[HISS] α-Al2O3 [R-3c, No. 167], Ru replacing Al, μ_tot(q = -2) = 1 μB, μ_tot(q = -3) = 2 μB, q = -2 in a metastable atomic configuration (remark: one charge is never the lowest (negative U); such values missed their lab check): vertical photoionization energy (electron release from charge -3) = 3.28 eV, vertical emission energy if radiative (hole capture at charge -3) = 6.16 eV
[DD-r2SCAN] monoclinic HfO2, Mn replacing Hf, total magnetization (μB): 5 for q = +2, 4 for q = +1 (remark: the spin is unsure; the host also self-traps holes; such values missed their lab check): vertical photoionization energy (hole release from charge +2) = 1.91 eV
[HSE06] beta-Si3N4 [P6_3/m, No. 176], antisite N on the Si sublattice, μ_tot(q = -3) = 0 μB, μ_tot(q = -4) = 1 μB, q = -3 in a metastable atomic configuration (remark: a lower electronic state was found; one charge is never the lowest (negative U); the same atoms are lower as another defect; an unsure charge correction; such energies were too low in their lab check): vertical photoionization energy (electron release from charge -4) = 2.85 eV, vertical emission energy if radiative (hole capture at charge -4) = 2.91 eV
[DD-r2SCAN] Ga1 In1 O4 Zn1 [P2/m, No. 10], Os replacing Ga, no cation disorder, net spin moment per supercell 2 μB in charge state +1 and 3 μB in charge state 0 (remark: a lower electronic state was found; such values missed their lab check): vertical photoionization energy (electron release from charge 0) = 2.14 eV, vertical emission energy if radiative (hole capture at charge 0) = 1.94 eV
[r²SCAN] Si, Te at a substitutional site adjacent to a monovacancy, total magnetization (μB): 1 for q = -1, 0 for q = -2 (remark: it has rearranged away from the named sites; such energies were too low in their lab check): vertical photoionization energy (electron release from charge -2) = 0.16 eV, vertical emission energy if radiative (hole capture at charge -2) = 0.62 eV
[r²SCAN] quartz (SiO2) [P3_221, No. 154], Hf replacing Si adjacent to the O vacancy, μ_tot(q = +2) = 0 μB, μ_tot(q = +1) = 1 μB, q = +1 in a metastable atomic configuration (remark: it has rearranged away from the named sites; one charge is never the lowest (negative U); an unsure charge correction; such energies were too low in their lab check): vertical photoionization energy (electron release from charge +1) = 4.28 eV, vertical emission energy if radiative (hole capture at charge +1) = 2.32 eV
[DD-r2SCAN] Ga1 N1, As replacing Ga, total magnetization (μB): 0 for q = +2, 1 for q = +1 (remark: one charge is never the lowest (negative U); such values missed their lab check): vertical photoionization energy (electron release from charge +1) = 2.18 eV, vertical emission energy if radiative (hole capture at charge +1) = 1.51 eV
[r²SCAN] monoclinic ZrO2, Si replacing Zr, total magnetization (μB): 1 for q = -1, 0 for q = -2 (remark: a lower electronic state was found; one charge would lose its carrier to a band; such energies were too low in their lab check): vertical photoionization energy (electron release from charge -2) = 0.93 eV